With r2SCAN+rVV10, we obtain for O/GaAs(110) with 4.4 O atoms nm⁻² adsorbed on the originally clean surface (1.35 nm² cell) (remark: a rebuilt layer, which a real surface needn't reach; from a provisional projection) a mean ICOHP of the O–Ga bonds of added O with 1 As and 1 Ga neighbors of -6.36 eV, a mean O–Ga ICOBI bond order of added O atoms bonded to 1 As and 1 Ga of 0.68, a mean ICOHP of the O–As bonds of added O with 1 As and 1 Ga neighbors of -8.00 eV and an ICOBI O–As bond order averaged over added O with 1 As and 1 Ga neighbors of 0.94.